Computed values

Task: estimate the r²SCAN result for orthorhombic Ti₂VO₄ in No. 43 (remark: doubtful).
Answer: lowest q = 0 optical phonon frequency ν_opt (minus sign if imaginary) 121.1 cm-1

Task: estimate the PBEsol result for TiTa2W2Mo4 in C2/m.
Answer: lowest q = 0 optical phonon frequency ν_opt (minus sign if imaginary) 114.8 cm-1

Task: estimate the PET-MAD-S 1.6 (machine-learned potential) result for rhombohedral AgAl₆ in No. 166.
Answer: lowest q = 0 optical phonon frequency ν_opt (minus sign if imaginary) 54.12 cm-1

Task: estimate the SevenNet-l3i5 (machine-learned potential) result for monoclinic MgSiPAs in No. 9.
Answer: lowest q = 0 optical phonon frequency ν_opt (minus sign if imaginary) 84.20 cm-1

Task: estimate the PBEsol result for La4Zn2In in R-3m.
Answer: lowest q = 0 optical phonon frequency ν_opt (minus sign if imaginary) 28.18 cm-1

Task: estimate the PBEsol result for ZrAg5 in C2/m.
Answer: lowest q = 0 optical phonon frequency ν_opt (minus sign if imaginary) 74.32 cm-1

Q: What does PET-OMat-S (machine-learned potential) give for cubic ZrRuRhGa in No. 216?
A: The lowest q = 0 optical phonon frequency ν_opt (minus sign if imaginary) is 172.5 cm-1.

Q: What does rVV10 give for rhombohedral Hf₃S₂SeTe₃ in No. 146?
A: The lowest q = 0 optical phonon frequency ν_opt (minus sign if imaginary) is 58.51 cm-1.

Q: What does PBEsol give for tetragonal YAu₄Sn in No. 123?
A: The lowest q = 0 optical phonon frequency ν_opt (minus sign if imaginary) is 44.05 cm-1.

Task: estimate the SevenNet-0 (machine-learned potential) result for hexagonal MgYbGa₄ in No. 187.
Answer: lowest q = 0 optical phonon frequency ν_opt (minus sign if imaginary) 70.74 cm-1

Task: estimate the PBEsol result for monoclinic Hf₂CuGe in No. 11.
Answer: lowest q = 0 optical phonon frequency ν_opt (minus sign if imaginary) 81.17 cm-1

Task: estimate the PET-MAD-S 1.6 (machine-learned potential) result for orthorhombic La₃RhAu in No. 63.
Answer: lowest q = 0 optical phonon frequency ν_opt (minus sign if imaginary) 34.73 cm-1